Simulation summary

SCAN predicts that Ta substituting for Pt in PtN2 (Pa-3) (1 in 8) has a total magnetization of the cell of 1 μ_B and a max. atomic spin moment m_s of 0.604 μ_B.
r2SCAN predicts that the neutral point defect Pb_Se (site 3 of 3) in Pb₅SSe₃Te (Cm) (supercell of 30 atoms) has a total magnetization of the cell of 1.994 μ_B and a max. atomic spin moment m_s of 0.364 μ_B.
LDA predicts that the neutral point defect v_Cl (site 1 of 2) in Ag₂BiCl₆Li (R3) (supercell of 30 atoms) has a total magnetization of the cell of 0.997 μ_B and a max. atomic spin moment m_s of 0.488 μ_B.
optB86b-vdW+SOC predicts that the neutral point defect v_Rb (12-fold site) in CrH₆Rb₃ (Fm-3m) (supercell of 40 atoms) has a total magnetization of the cell of 11 μ_B, a max. atomic spin moment m_s of 2.736 μ_B and a largest single-atom μ_orb (magnitude) of 0.103 μ_B.
PBEsol predicts that the point defect Ni_Ag (site 2 of 2) in Ag₂BGaO₄ (I-4) (with 12.5% nickel) has a total magnetization of the cell of 1.032 μ_B and a max. atomic spin moment m_s of 1.005 μ_B.
r2SCAN gives a neutral Ba vacancy (12-fold site) in Ba3Er2O5Cl2 (I4/mmm) (24-atom cell) a total magnetization of the cell of 14 μ_B and a max. atomic spin moment m_s of 3.018 μ_B.
PBEsol gives the point defect In_Si (site 5 of 7) in 21R-CSi (with 14.3% indium) (remark: doubtful) a total magnetization of the cell of 0.210 μ_B and a max. atomic spin moment m_s of 0.126 μ_B.
MS-PBEl gives the neutral point defect v_Hg in Br₂HgO₂Sr₂ (C2/m) (supercell of 28 atoms) a total magnetization of the cell of 2.001 μ_B and a max. atomic spin moment m_s of 0.709 μ_B.
SOGGA predicts that the point defect Bi_S (site 1 of 4) in CdHgSSe (Cm) (1 in every 8 substituted) (remark: doubtful) has a total magnetization of the cell of 0.223 μ_B and a max. atomic spin moment m_s of 0.056 μ_B.
LDA predicts that the point defect Co_Zn in kesterite Cu₂S₄SnZn (1 in every 4 substituted) (remark: doubtful) has a total magnetization of the cell of 0.000 μ_B and a max. atomic spin moment m_s of 0.000 μ_B.
r²SCAN+D3(BJ) gives a neutral P vacancy in ZrP2O6F2 (P-3) (33-atom cell) (remark: doubtful) a total magnetization of the cell of 5 μ_B.
r2SCAN gives the neutral point defect v_Sb in Ca₂MnO₆Sb (C2/m) (supercell of 40 atoms) (remark: not the ground state) a total magnetization of the cell of 11 μ_B and a max. atomic spin moment m_s of 2.552 μ_B.
r²SCAN+rVV10 gives the point defect Ti_V in CoO₄V (C2/m) (1 in every 6 substituted) a total magnetization of the cell of 1 μ_B and a max. atomic spin moment m_s of 0.725 μ_B.
BLYP gives the neutral point defect v_Te in CrNi₃Te₄ (P-43m) (supercell of 32 atoms) (remark: doubtful) a total magnetization of the cell of 0.026 μ_B.
PBEsol gives the neutral point defect Cu_Ge in wurtzite-stannite Cu₂GeMnS₄ (supercell of 32 atoms) a total magnetization of the cell of 17 μ_B and a max. atomic spin moment m_s of 3.788 μ_B.
WC gives the neutral point defect Co_Re in double perovskite Ba₂CoO₆Re (supercell of 40 atoms) (remark: not the ground state; doubtful: the moment doesn't fit the electron count, so bands are partly filled on this k-mesh) a total magnetization of the cell of 14.67 μ_B and a max. atomic spin moment m_s of 2.391 μ_B.
SOGGA predicts that Br substituting for Te in Ag2CdSiS3Te (Cm) (1 in 4) (remark: doubtful) has a total magnetization of the cell of 0.159 μ_B and a max. atomic spin moment m_s of 0.029 μ_B.
r²SCAN+D3(BJ)-ATM predicts that H substituting for O (3-fold site) in LuSeO3F (P21/m) (1 in 12) has a total magnetization of the cell of 1 μ_B.
MS1 gives the neutral point defect Hᵢ in Ba₅Pd₂Sn (Fmmm) (supercell of 32 atoms) (remark: doubtful: the moment doesn't fit the electron count, so bands are partly filled on this k-mesh) a total magnetization of the cell of 2.228 μ_B and a max. atomic spin moment m_s of 0.029 μ_B.
LDA+U gives the point defect O_F (site 3 of 3) in Ruddlesden-Popper F₇K₃Ni₂ (1 in every 14 substituted) (remark: not the ground state) a total magnetization of the cell of 9 μ_B and a max. atomic spin moment m_s of 1.910 μ_B.
HLE17 predicts that the point defect W_Y in O₄VY (C2/c) (1 in every 4 substituted) has a total magnetization of the cell of 3.007 μ_B and a max. atomic spin moment m_s of 1.147 μ_B.
r2SCAN predicts that the neutral point defect Mn_Tl in CdF₆MnTl₂ (Fm-3m) (supercell of 30 atoms) has a total magnetization of the cell of 19.07 μ_B and a max. atomic spin moment m_s of 4.577 μ_B.
vdW-DF predicts that the neutral point defect v_Te (site 1 of 4) in RbSc₅Te₈ (C2/m) (supercell of 28 atoms) (remark: doubtful: the moment doesn't fit the electron count, so bands are partly filled on this k-mesh) has a total magnetization of the cell of 1.315 μ_B and a max. atomic spin moment m_s of 0.364 μ_B.
r²SCAN+D3(BJ) predicts that Pb substituting for Bi in SrBi2S4 (R-3m) (1 in 8) has a total magnetization of the cell of 1 μ_B and a max. atomic spin moment m_s of 0.185 μ_B.